Simulation summary

Bi at the Σ5 symmetric tilt grain boundary on the (210) plane with [001] tilt axis in fcc Al, one Al atom replaced by solute per 0.89 nm² of GB, 2.9 Å from the boundary plane by r2SCAN meta-GGA (remark: this method missed its lab check) -> energy of the segregated solute minus that of the solute on a substitutional site in bulk Al -0.32 eV